Computed values

With HISS, we obtain for ZnCd5Se6 (space group C2) (remark: doubtful: it includes the strain energy of another functional's geometry) an energy of mixing from ZnSe and CdSe in the P6222 structure of 6.941 meV/atom.